Relaxed structures from a DFT study of C on Si's site near the interface of SiO2 on the polar faces of 4H-SiC

They can include metastable forms and reference structures, such as a clean host or a free molecule. Learned potentials proposed many of the starting structures, and made any amorphous part.

A periodic cell (C92H8O63Si119, charge +2), relaxed in HSE06:
282
Lattice="11.0972 0 0 -0.4268 11.089 0 -0.8096 0.6209 25.9901" pbc="T T T"
C 4.043 4.648 0.511
C 3.143 7.646 0.59
C 7.951 1.077 0.709
C 4.903 1.657 0.679
C 0.955 5.323 0.702
C 6.137 6.881 0.694
C 8.256 9.052 0.69
C 10.837 0.134 0.755
C 1.869 2.404 0.771
C 10 3.073 0.776
C 7.014 3.909 0.775
C 9.178 6.088 0.775
C 0.169 8.311 0.799
C 5.288 9.842 0.775
C 2.298 10.584 0.767
Si 2.74 5.879 1.163
Si 3.604 2.921 1.255
Si 5.718 5.151 1.292
Si 7.834 7.351 1.336
Si 4.855 8.11 1.315
Si 1.879 8.844 1.336
Si 7.016 10.352 1.257
Si 1.437 0.683 1.385
Si 6.573 2.197 1.351
Si 0.586 3.601 1.38
Si 8.721 4.338 1.376
Si -0.24 6.615 1.434
Si 9.961 9.526 1.367
Si 4.012 11.063 1.37
Si 9.619 1.387 1.487
C 2.741 5.859 3.117
C 6.587 2.163 3.235
C 3.608 2.913 3.174
C 5.718 5.124 3.192
C 7.869 7.33 3.22
C 4.865 8.085 3.204
C 1.897 8.818 3.226
C 7.027 10.328 3.181
C 4.024 11.047 3.247
C 1.458 0.683 3.264
C 9.594 1.403 3.325
C 0.609 3.627 3.258
C 8.727 4.373 3.251
C -0.23 6.585 3.282
C 9.991 9.536 3.252
Si 5.298 3.402 3.844
Si 2.329 4.144 3.823
Si 7.427 5.609 3.848
Si 4.438 6.357 3.819
Si 1.49 7.09 3.849
Si 6.579 8.588 3.823
Si 6.159 0.442 3.861
Si 3.172 1.192 3.861
Si 0.199 1.912 3.919
Si 8.289 2.648 3.884
Si 10.433 4.86 3.888
Si 9.57 7.823 3.883
Si 3.595 9.321 3.865
Si 0.608 10.041 3.878
Si 8.715 10.767 3.893
C 5.31 3.386 5.742
C 2.34 4.133 5.732
C 7.439 5.602 5.739
C 4.45 6.35 5.722
C 1.492 7.08 5.743
C 6.587 8.571 5.724
C 6.167 0.421 5.751
C 3.181 1.178 5.761
C 0.199 1.905 5.793
C 8.294 2.638 5.765
C 10.44 4.856 5.766
C 9.582 7.814 5.764
C 3.605 9.309 5.757
C 0.62 10.035 5.772
C 8.722 10.76 5.774
Si 1.481 0.672 6.405
Si 9.579 1.401 6.384
Si 6.585 2.14 6.377
Si 3.611 2.896 6.389
Si 0.639 3.634 6.382
Si 8.727 4.365 6.37
Si 5.729 5.114 6.358
Si 2.762 5.848 6.383
Si -0.215 6.583 6.369
Si 7.864 7.331 6.358
Si 4.884 8.07 6.369
Si 1.908 8.802 6.39
Si 10.011 9.536 6.398
Si 7.015 10.281 6.394
Si 4.036 11.029 6.392
C 8.733 4.359 8.247
C 5.727 5.113 8.24
C -0.207 6.584 8.244
C 7.864 7.335 8.232
C 1.482 0.672 8.293
C 9.579 1.392 8.256
C 6.582 2.126 8.258
C 3.615 2.887 8.286
C 0.648 3.63 8.259
C 2.763 5.843 8.279
C 4.89 8.066 8.262
C 1.911 8.799 8.279
C 10.014 9.537 8.281
C 7.016 10.28 8.283
C 4.037 11.022 8.287
Si 6.996 3.855 8.836
Si 9.169 6.115 8.826
Si 7.879 0.915 8.92
Si 4.887 1.649 8.947
Si 1.915 2.398 8.934
Si 10.046 3.104 8.854
Si 4.038 4.605 8.924
Si 1.06 5.345 8.918
Si 6.17 6.829 8.889
Si 3.196 7.564 8.921
Si 0.206 8.299 8.906
Si 8.302 9.044 8.905
Si 5.313 9.782 8.927
Si 2.338 10.521 8.923
Si -0.657 11.265 8.914
C 10.064 3.086 10.713
C 6.99 3.841 10.683
C 9.172 6.118 10.671
C 7.887 0.917 10.825
C 1.915 2.403 10.836
C 4.045 4.601 10.827
C 1.061 5.335 10.824
C 6.175 6.824 10.781
C 3.204 7.561 10.823
C 0.205 8.289 10.793
C 8.302 9.039 10.795
C 5.316 9.779 10.828
C 2.335 10.518 10.809
C -0.66 11.27 10.801
C 4.886 1.645 10.872
Si 8.734 4.355 11.095
Si 1.477 0.671 11.424
Si 5.777 5.088 11.393
Si -0.25 6.556 11.408
Si 7.888 7.296 11.394
Si 1.907 8.793 11.431
Si 10.019 9.537 11.4
Si 7.026 10.276 11.447
Si 9.592 1.422 11.466
Si 6.612 2.159 11.459
Si 3.606 2.894 11.52
Si 0.609 3.616 11.475
Si 2.772 5.838 11.466
Si 4.911 8.054 11.471
Si 4.027 10.995 11.495
C 8.759 4.32 12.816
C 1.487 0.661 13.28
C 5.835 5.064 13.264
C -0.267 6.518 13.305
C 7.918 7.253 13.285
C 1.9 8.78 13.304
C 10.028 9.543 13.263
C 7.034 10.267 13.331
C 9.595 1.441 13.432
C 6.635 2.162 13.383
C 0.576 3.608 13.423
C 2.801 5.844 13.366
C 4.942 8.037 13.404
C 4.032 10.968 13.415
C 3.592 2.903 13.483
Si 7.651 5.422 13.797
Si 8.366 2.871 13.883
Si 10.205 4.78 13.857
Si 4.575 6.281 13.931
Si 1.439 7.058 13.914
Si 9.61 7.801 13.852
Si 0.629 10.024 13.889
Si 8.742 10.765 13.932
Si 6.182 0.417 13.982
Si 3.166 1.126 13.998
Si 0.233 1.854 14.018
Si 5.365 3.399 13.968
Si 6.683 8.515 13.97
Si 3.584 9.199 14.041
Si 2.256 4.186 14.061
C 8.727 4.398 15.134
H 1.289 7.131 15.364
O 9.56 7.935 15.481
O 0.671 10.162 15.533
O 6.076 0.415 15.594
O 2.936 0.979 15.629
O 5.555 3.61 15.588
O 4.829 6.135 15.554
O 7.022 8.556 15.598
O 8.759 10.509 15.56
O 0.42 1.61 15.676
O 1.985 4.486 15.668
O 3.41 8.91 15.659
Si 8.516 9.003 16.126
Si 1.506 0.485 16.242
H 8.708 4.434 16.219
Si 5.207 4.881 16.526
Si 2.429 5.115 17.106
O 2.559 6.727 17.094
Si 3.244 8.194 17.115
Si 6.253 0.766 17.151
H 10.369 1.724 17.169
O 7.473 1.809 17.27
O 3.892 4.503 17.38
O 4.911 1.462 17.741
O 6.267 5.252 17.677
O 8.807 8.959 17.697
O 4.712 8.163 17.79
O 6.125 10.443 17.902
O 1.145 11.354 17.853
O 9.984 1.51 18.025
O 2.251 9.046 18.08
O 1.521 4.622 18.346
Si 8.576 2.176 18.403
O 8.74 3.805 18.466
O 8.927 6.49 18.716
Si 5.648 9.121 18.701
Si 8.468 8.01 18.934
Si 1.539 10.197 18.925
Si 4.502 2.206 19.124
O 2.925 2.556 19.175
Si 5.859 5.011 19.271
O 6.915 8.25 19.254
O 5.405 3.48 19.453
Si 8.689 5.059 19.481
O 0.052 9.608 19.512
Si 1.857 3.666 19.631
H 4.839 5.952 19.728
O 8.016 1.583 19.783
O 4.774 9.564 19.963
O 7.217 5.198 20.132
O 0.485 2.998 20.157
O 2.399 10.578 20.236
O 4.82 1.145 20.283
O 9.423 8.46 20.26
C -0.545 9.003 20.462
O 9.797 4.877 20.632
Si 3.981 10.748 20.697
O 2.467 4.525 20.897
Si 8.521 1.191 21.288
Si -0.561 3.57 21.271
O 8.895 10.932 21.373
O 0.001 8.875 21.617
O 9.447 2.498 21.707
O 1.093 6.574 21.709
O 7.144 1.167 22.21
Si 1.668 5.121 22.174
O 4.458 10.669 22.233
O 0.39 4.154 22.482
Si 0.263 7.563 22.65
Si 5.552 11.557 23.065
O 9.995 6.86 23.172
O 2.498 5.444 23.529
O 5.113 1.479 23.946
O 1.167 8.047 23.884
O 8.851 4.506 24.11
O 6.173 10.656 24.247
O 9.746 2.051 24.319
O 4.165 3.712 24.261
O 5.043 6.022 24.311
O 3.932 8.229 24.253
O 6.675 8.245 24.295
O -0.015 11.238 24.336
O 2.536 1.675 24.42
Si 9.601 5.927 24.446
O 2.401 10.194 24.357
O 8.718 10.368 24.361
Si 3.672 5.174 24.614
Si 2.441 8.627 24.721
Si 4.018 2.228 24.795
Si 5.301 7.54 24.81
Si 7.306 9.687 24.809
Si 1.471 11.37 24.913
Si 9.616 11.641 24.866
Si 8.79 3.148 25.032
O 7.428 2.178 25.335
O -0.087 5.759 25.278
O 8.572 6.807 25.348
H 0.988 3.032 25.667
H 6.23 4.508 25.67
H -0.664 8.888 25.694
H 4.45 10.488 25.673

A periodic cell (C91H8O63Si120), relaxed in r2SCAN:
282
Lattice="11.0972 0 0 -0.4268 11.089 0 -0.8096 0.6209 25.9901" pbc="T T T"
C 4 4.677 0.453
C 4.861 1.677 0.625
C 0.909 5.326 0.617
C 3.149 7.669 0.643
C 7.905 1.061 0.724
C 1.845 2.42 0.736
C 6.98 3.909 0.744
C 9.143 6.08 0.729
C 6.118 6.884 0.672
C 0.156 8.311 0.745
C 8.231 9.046 0.654
C 2.256 10.579 0.718
C 9.971 3.055 0.756
C 5.268 9.843 0.751
C 10.819 0.176 1.066
Si 2.699 5.901 1.099
Si 3.579 2.95 1.211
Si 5.685 5.155 1.249
Si 6.994 10.34 1.238
Si 6.536 2.2 1.322
Si 0.559 3.614 1.331
Si 8.692 4.339 1.336
Si 7.816 7.33 1.302
Si 4.838 8.109 1.31
Si 1.863 8.833 1.315
Si 9.946 9.497 1.282
Si 3.986 11.064 1.317
Si 1.464 0.706 1.369
Si -0.265 6.605 1.352
Si 9.551 1.43 1.526
C 3.588 2.926 3.143
C 2.713 5.859 3.088
C 6.556 2.172 3.215
C 0.588 3.634 3.223
C 8.703 4.377 3.222
C 5.695 5.13 3.163
C -0.25 6.587 3.227
C 7.852 7.335 3.193
C 4.86 8.092 3.201
C 1.875 8.828 3.212
C 9.978 9.554 3.223
C 7.009 10.328 3.166
C 4.005 11.053 3.208
C 1.45 0.696 3.268
C 9.557 1.422 3.36
Si 6.144 0.443 3.835
Si 3.177 1.204 3.841
Si 5.279 3.411 3.821
Si 2.31 4.152 3.794
Si 7.409 5.613 3.819
Si 4.417 6.359 3.79
Si 1.469 7.087 3.812
Si 9.559 7.811 3.84
Si 6.57 8.585 3.812
Si 3.583 9.321 3.84
Si 0.186 1.926 3.904
Si 8.251 2.668 3.881
Si 10.416 4.865 3.853
Si 0.601 10.043 3.858
Si 8.696 10.767 3.879
C 6.16 0.424 5.735
C 3.177 1.182 5.747
C 5.3 3.391 5.727
C 2.329 4.134 5.714
C 10.43 4.861 5.741
C 7.431 5.606 5.72
C 4.441 6.351 5.706
C 1.48 7.081 5.719
C 9.577 7.819 5.736
C 6.583 8.573 5.718
C 3.598 9.312 5.742
C 0.19 1.91 5.781
C 8.28 2.647 5.762
C 0.61 10.039 5.758
C 8.714 10.762 5.764
Si 5.72 5.12 6.343
Si -0.223 6.587 6.349
Si 7.858 7.335 6.342
Si 1.475 0.677 6.389
Si 9.568 1.405 6.373
Si 6.572 2.144 6.366
Si 3.603 2.904 6.372
Si 0.63 3.642 6.365
Si 8.719 4.375 6.358
Si 2.753 5.852 6.361
Si 4.877 8.072 6.353
Si 1.9 8.803 6.371
Si 10.003 9.537 6.383
Si 7.006 10.282 6.382
Si 4.031 11.029 6.377
C 9.582 1.389 8.249
C 0.648 3.629 8.247
C 8.738 4.359 8.239
C 5.734 5.111 8.232
C -0.208 6.583 8.233
C 7.873 7.332 8.226
C 1.485 0.668 8.283
C 6.587 2.124 8.253
C 3.618 2.885 8.274
C 2.765 5.842 8.266
C 4.895 8.062 8.255
C 1.914 8.795 8.268
C 10.018 9.533 8.273
C 7.022 10.277 8.279
C 4.042 11.018 8.279
Si 10.046 3.103 8.845
Si 7.002 3.856 8.831
Si 9.172 6.113 8.823
Si 7.882 0.912 8.913
Si 4.89 1.648 8.932
Si 1.917 2.399 8.915
Si 4.042 4.608 8.907
Si 1.061 5.346 8.901
Si 6.176 6.828 8.881
Si 3.2 7.563 8.91
Si 0.208 8.298 8.897
Si 8.306 9.042 8.902
Si 5.32 9.779 8.919
Si 2.341 10.518 8.91
Si -0.656 11.262 8.904
C 10.071 3.079 10.71
C 7.008 3.834 10.685
C 9.185 6.107 10.677
C 7.901 0.904 10.83
C 1.928 2.396 10.824
C 4.061 4.598 10.817
C 1.074 5.33 10.816
C 6.195 6.816 10.784
C 3.221 7.555 10.822
C 0.219 8.284 10.795
C 8.32 9.032 10.805
C 5.338 9.77 10.832
C 2.352 10.51 10.804
C -0.646 11.259 10.801
C 4.902 1.636 10.864
Si 8.755 4.341 11.107
Si 1.497 0.66 11.41
Si 5.796 5.077 11.389
Si -0.231 6.547 11.404
Si 7.909 7.285 11.402
Si 1.928 8.783 11.428
Si 10.039 9.528 11.41
Si 9.61 1.407 11.463
Si 6.63 2.146 11.451
Si 3.625 2.887 11.493
Si 0.626 3.607 11.456
Si 2.79 5.829 11.454
Si 4.936 8.043 11.472
Si 7.049 10.261 11.463
Si 4.05 10.981 11.484
C 8.773 4.315 12.832
C 1.514 0.653 13.27
C 5.851 5.053 13.272
C -0.244 6.509 13.31
C 7.945 7.246 13.308
C 1.928 8.769 13.311
C 10.057 9.533 13.286
C 6.656 2.147 13.384
C 0.599 3.6 13.414
C 2.82 5.833 13.363
C 4.976 8.023 13.419
C 7.065 10.251 13.367
C 4.063 10.953 13.414
C 9.618 1.421 13.455
C 3.619 2.896 13.454
Si 7.672 5.412 13.812
Si 8.39 2.853 13.89
Si 10.231 4.767 13.862
Si 4.592 6.267 13.932
Si 1.463 7.044 13.914
Si 9.643 7.788 13.874
Si 0.665 10.018 13.894
Si 6.211 0.404 13.989
Si 3.205 1.123 13.959
Si 0.264 1.847 14.004
Si 5.386 3.381 13.957
Si 2.286 4.166 14.042
Si 6.722 8.497 14.019
Si 3.618 9.176 14.046
Si 8.774 10.74 13.982
C 8.752 4.375 15.158
H 1.321 7.113 15.366
O 9.622 7.906 15.508
O 0.741 10.179 15.541
O 6.114 0.424 15.611
O 3.011 1.013 15.592
O 5.563 3.571 15.589
O 4.822 6.107 15.565
O 8.808 10.463 15.621
O 0.476 1.622 15.667
O 2.049 4.429 15.663
O 7.085 8.519 15.657
O 3.475 8.849 15.669
Si 1.593 0.516 16.221
H 8.734 4.41 16.244
Si 8.592 8.95 16.223
Si 5.231 4.85 16.523
H 10.414 1.545 17.077
Si 2.46 5.042 17.114
O 2.55 6.661 17.127
Si 3.25 8.131 17.123
Si 6.23 0.658 17.192
O 3.941 4.469 17.42
O 7.477 1.634 17.482
O 6.335 5.23 17.631
O 4.886 1.397 17.762
O 8.934 8.852 17.801
O 1.315 11.45 17.82
O 10.078 1.268 17.942
O 4.685 8.044 17.871
O 6.098 10.295 17.864
O 2.255 9.041 18.011
O 1.549 4.455 18.315
O 8.949 6.268 18.321
Si 8.718 1.927 18.465
O 8.867 3.546 18.525
Si 5.743 8.948 18.7
Si 1.69 10.264 18.878
Si 8.601 7.737 18.956
O 6.999 8.017 19.133
Si 4.634 2.183 19.174
Si 6.005 4.986 19.238
Si 8.824 4.965 19.285
O 5.597 3.438 19.394
O 3.093 2.612 19.457
Si 1.921 3.701 19.722
H 4.988 5.89 19.766
O 0.393 9.865 19.782
O 8.412 1.238 19.913
O 7.401 5.143 20.044
O 2.773 10.661 20.034
O 5.079 9.465 20.073
O 5.193 1.123 20.258
O 0.576 2.96 20.296
O 10.019 4.992 20.368
O 9.379 7.711 20.389
Si 4.276 10.731 20.652
O 2.335 4.812 20.85
Si -0.498 3.755 21.242
Si 0.33 10.243 21.399
Si 8.598 1.465 21.49
O 0.714 6.786 21.505
O 9.313 2.901 21.689
Si -0.753 7.481 21.724
Si 1.509 5.49 22.106
O -0.485 9.042 22.11
O 4.591 10.701 22.234
O 9.256 11.522 22.168
O 7.198 1.29 22.284
O 0.334 4.389 22.486
O 9.586 6.656 22.917
Si 5.997 0.557 23.121
O 2.498 5.702 23.362
Si 9.531 11.456 23.783
O 5.074 1.593 23.893
O 3.879 3.744 24.15
O 8.789 4.387 24.084
O 1.072 7.84 24.165
O 6.577 8.275 24.229
O -0.055 11.175 24.207
Si 9.497 5.874 24.336
O 5.012 6.001 24.277
O 3.884 8.23 24.276
O 2.376 10.146 24.327
O 8.711 10.141 24.253
O 6.232 10.771 24.29
O 2.471 1.621 24.366
O 9.642 1.852 24.384
Si 3.56 5.259 24.512
Si 3.912 2.27 24.744
Si 2.33 8.545 24.727
Si 5.237 7.531 24.791
Si 7.265 9.648 24.792
Si 1.42 11.302 24.852
Si 8.75 3.066 25.035
O -0.2 5.659 25.185
O 7.343 2.193 25.328
O 8.473 6.761 25.261
H 0.968 3.024 25.63
H 6.193 4.509 25.639
H -0.609 8.865 25.638
H 4.412 10.453 25.649
